First-principles data

According to optB88-vdW, hexagonal La₂GaAl₂Pb (space group P6̄m2, no. 187) (remark: doubtful: it includes the strain energy of another functional's geometry) has an energy of formation of -0.48 eV per atom.